DFT results

| compound | system | theory | remark | result |
|---|---|---|---|---|
| clean ruthenium (0001) surface | tricarbonyl(trimethylenemethane)ruthenium adsorbed on a full inhibitor layer of octylphosphonic acid (bound by OctPO3H2 → PC8H18O3* + ½ H2; 5.7 per nm²), lateral cell area 1.57 nm², under 10 Pa of gas | transition-state theory on r2SCAN+rVV10 | not checked against measurements; with estimated vibrations | log10 of the equilibrium fractional coverage by the intact molecule, ignoring reactions (250 °C) -11.2 |
| a-SiO₂ with a surface OH coverage of 4.1 per nm² | reaction C6H6O3P* + H* → C6H6 + HO3P* at a full inhibitor layer of phenylphosphonic acid (bound by PhPO3H2 + OH* → PC6H6O3* + H2O; 3.4 per nm²), surface cell area 1.45 nm² | transition-state theory on optB88-vdW//r2SCAN+rVV10 | r2SCAN+rVV10 missed its lab check on layers' densities and losses; one patch of a glass that a learned potential made; other bonds change too; the loss may only thin the layer; the slab has a lower form; with estimated vibrations | log10 of the net rate per site in s⁻¹, ignoring competing reactions (150 °C) -22.3; log10 of the net rate per site in s⁻¹, ignoring competing reactions (250 °C) -15.6; log10 of the net rate per site in s⁻¹, ignoring competing reactions (350 °C) -11.0; log10 of the net rate per site in s⁻¹, ignoring competing reactions (450 °C) -7.7 |
| TiN(111), with a full layer of O in the places of the next N, and H on one O in three | tricarbonyl(trimethylenemethane)ruthenium adsorbed on a full inhibitor layer of 3-hexyne (bound by hexyne + H* → C6H11*; 3.1 per nm²), less one molecule per cell,, 1.62 nm² cell | optB88-vdW//r2SCAN+rVV10 | not checked against measurements | molecular adsorption energy (negative if bound) -0.65 eV |
| clean copper (111) surface | reaction [C5H7O2]* + AlMe2(OiPr) → Me* + [C5H7O2]AlMe(OiPr)* (AlMe2(OiPr) = isopropoxodimethylaluminium) at a full inhibitor layer of acetylacetone (enol) (bound by Hacac → C5H7O2* + ½ H2; 2.7 per nm²), lateral cell area 1.48 nm², under 10 Pa of gas | transition-state theory on rev-vdW-DF2//r2SCAN+rVV10 | not checked against measurements; a product has no bond to the surface, and might desorb; from a constrained structure, not a true saddle; with estimated vibrations | log10 of the reverse rate constant in s⁻¹ (250 °C) 1.5 |
| θ-TaN(0001), with a full layer of NH in the places of the next N | reaction N-H* + MoO2Cl2 → N-MoOCl2(OH)*, 0.89 nm² cell | optB88-vdW//r2SCAN+rVV10 | r2SCAN+rVV10 missed its lab check on barriers; its electronic state is in doubt | transition-state energy (relative to the separated reactants) 0.23 eV |
| a-InGaZnO₄ with a surface OH coverage of 6.9 per nm² | reaction O-H* + MoF6 → O-MoF5* + HF (with that O pulled off the surface in the product's settled form), surface cell area 1.16 nm² | r2SCAN+rVV10 | this method missed its lab check on barriers; one patch of a glass that a learned potential made; other bonds change too; the slab has a lower form | transition-state energy (relative to the separated reactants) -1.04 eV |
| clean tungsten (110) surface | reaction MoCp2H2 → MoH(C5H5)2* + H* (MoCp2H2 = bis(cyclopentadienyl)dihydridomolybdenum) at a full inhibitor layer of aniline (bound by aniline → C6H6N* + ½ H2; 2.7 per nm²), less one molecule per cell,, lateral cell area 1.48 nm², under 10 Pa of gas | transition-state theory on optB88-vdW//r2SCAN+rVV10 | not checked against measurements; from a constrained structure, not a true saddle; with estimated vibrations | Arrhenius activation energy of the reaction from the adsorbed state (250 °C) 0.65 eV; log10 of the rate constant of the reaction from the adsorbed state in s⁻¹ (250 °C) 6.8; log10 of the reaction probability per collision (250 °C) 0.0 |
| β-Si₃N₄(0001) slab with coverages of 6.0 nm⁻² for Si-H and 6.0 nm⁻² for NH | reaction MoF6 → MoF5* + F* (opening one of the surface's Si-N bonds), surface cell area 1.50 nm² | r2SCAN+rVV10 | not checked against measurements | reaction energy (from the separated reactants to the adsorbed products) 0.12 eV |
| AlN(0001), with NH2 on three in four of the top Al atoms and NH3 on the rest, carrying the product of Mo(PhEt)2 → Mo(PhEt)* + PhEt | reaction Mo(PhEt)* + H2 → MoH(PhEt·H)*, 1.00 nm² cell | r2SCAN+rVV10 | not checked against measurements; a higher saddle may lie on the way; a lower path may exist; its electronic state is in doubt; the adsorbed and transition states count from slightly different forms of the surface; the polar slab has an unscreened field; the precursor's own reaction is doubtful; the reference surface relaxed to a lower form | activation barrier (from the adsorbed state) 0.77 eV |
| amorphous HfO2 with 6.7 OH per nm² | reaction O-H* + HfCp(OMe)3 → O-Hf(OMe)3* + CpH (HfCp(OMe)3 = (cyclopentadienyl)trimethoxohafnium) at a full inhibitor layer of acetic acid (bound by AcOH + OH* → C2H3O2* + H2O; 6.7 per nm²), less one molecule per cell,, 1.19 nm² cell, gas at 10 Pa | transition-state theory on HSE06-D3(BJ)//r2SCAN+rVV10 | not checked against measurements; a surface atom is drawn up, over an unknown barrier; an unconfirmed saddle; one patch of a glass that a learned potential made; with estimated vibrations | log10 of the net rate per site in s⁻¹, ignoring competing reactions (150 °C) -18.7; log10 of the net rate per site in s⁻¹, ignoring competing reactions (250 °C) -16.5; log10 of the net rate per site in s⁻¹, ignoring competing reactions (350 °C) -15.0 |
| amorphous-like RuO₂ layer on Ru(0001) with 3.8 surface OH per nm² (modelling Ru's native oxide) | MoCl5 adsorbed on a full inhibitor layer of aniline (bound by aniline + OH* → C6H6N* + H2O; 3.8 per nm²), surface cell area 1.57 nm² | transition-state theory on rev-vdW-DF2//r2SCAN+rVV10 | not checked against measurements; its electronic state is in doubt; one patch of a glass that a learned potential made; the adsorbed precursor is ionized, so this holds only at about one per cell; with estimated vibrations | Arrhenius activation energy of molecular desorption (400 °C) 0.74 eV; log10 of the rate constant of molecular desorption in s⁻¹ (250 °C) 9.7; log10 of the rate constant of molecular desorption in s⁻¹ (400 °C) 11.3; log10 of the rate constant of molecular desorption in s⁻¹ (550 °C) 12.3 |
| clean platinum (111) surface | reaction Hf(NMe2)4 → C8H23HfN4* + H* (by C-H scission; Hf(NMe2)4 = tetrakis(dimethylamido)hafnium) at a full inhibitor layer of pyridine (bound by pyridine → C5H4N* + ½ H2; 4.2 per nm²), surface cell area 1.67 nm² | optB88-vdW//r2SCAN+rVV10 | not checked against measurements; a product has no bond to the surface, and might desorb; the inhibitors move aside, over an unknown barrier | reaction energy (from the separated reactants to the adsorbed products) 0.68 eV |
| bare TiC(100) | reaction RuO4 → RuO3* + O*, 1.21 nm² cell, gas at 10 Pa | transition-state theory on rev-vdW-DF2//r2SCAN+rVV10 | this method missed its lab check on sticking probabilities; a structure isn't fully relaxed; its electronic state is in doubt; with estimated vibrations | log10 of the net rate per site in s⁻¹, ignoring competing reactions (150 °C) 0.7; log10 of the net rate per site in s⁻¹, ignoring competing reactions (250 °C) 3.1; log10 of the net rate per site in s⁻¹, ignoring competing reactions (350 °C) 4.1; log10 of the net rate per site in s⁻¹, ignoring competing reactions (450 °C) 4.2 |
| H-passivated Si₀.₅Ge₀.₅(100)-(2×1) surface, one H on each dimer atom, against amorphous SiO₂ with an OH density of 4.1 per nm² | initial uptake of (tert-butyl)phosphine with no inhibitor, at 10 Pa precursor | transition-state theory on ωB97M-V//r2SCAN+rVV10 (no better than guessing on published processes) | r2SCAN+rVV10 missed its lab check on sticking probabilities; first steps on ideal surfaces, not a film's selectivity; one patch of a glass that a learned potential made; the limits are for a further step that takes 1 s or no time; the slab has a lower form; this approach missed its lab check on selectivity; uptake on SiO2 may be too low | lower limit of log10 of the uptake rate on H-terminated SiGe over that on SiO2 (400 °C) 6.2; lower limit of log10 of the uptake rate on H-terminated SiGe over that on SiO2 (500 °C) 3.9; lower limit of log10 of the uptake rate on H-terminated SiGe over that on SiO2 (600 °C) 2.1; upper limit of log10 of the uptake rate on H-terminated SiGe over that on SiO2 (400 °C) 12.0; upper limit of log10 of the uptake rate on H-terminated SiGe over that on SiO2 (500 °C) 10.6; upper limit of log10 of the uptake rate on H-terminated SiGe over that on SiO2 (600 °C) 9.5 |
| amorphous Si₂N₂O with surface coverages of 1.7 nm⁻² for NH₂, 3.4 nm⁻² for OH and 3.4 nm⁻² for NH | reaction N-H* + Mo(PhEt)2 → N-Mo(PhEt)(PhEt·H)* (Mo(PhEt)2 = bis(ethylbenzene)molybdenum), surface cell area 1.18 nm² | rev-vdW-DF2//r2SCAN+rVV10 | not checked against measurements; its edge-sharing tetrahedra may be unusually reactive; one patch of a glass that a learned potential made; the slab has a lower form | reaction energy (from the separated reactants to the adsorbed products) 0.86 eV |
| O-Ru(C₅H₅)*-bearing amorphous Ta₂O₅ (4.7 OH per nm²) from O-H* + Ru(C5H5)2 → O-Ru(C₅H₅)* + C5H6 | reaction Ru(C5H5)* + H2 → RuH(C5H5)* + H* (with that H on an atom that held the fragment), surface cell area 1.27 nm² | HSE06-D3(BJ)//r2SCAN+rVV10 | not checked against measurements; one patch of a glass that a learned potential made; the slab has a lower form | transition-state energy (relative to the separated reactants) 0.73 eV; reaction energy (from the separated reactants to the adsorbed products) -0.10 eV |